Simulation summary

crystal  symmetry  system  functional  remark  result
F-43m CdTe containing 4.5×10²⁰ cm⁻³ of As_Te defects (3.12% of Te sites)  -  periodic impurity array (q = 0), undoped r2SCAN+rVV10 latt. params., w/o SOC  DFT (r2SCAN)  not checked against measurements  hole Fermi energy measured down from the top of the valence band 0.114 eV; energy difference between the conduction band edge and the Fermi level (Ec − EF) 1.265 eV
ordered Hf0.5Zr0.5O2  Cmmm  interstitial Li atom (Li(i))  r²SCAN with HSE06 band edges  the carriers may be the host's own; a lower state may be missing; a further charge may be stable  maximum stable charge state, q_max 1 e; lowest stable defect charge state 0.00 e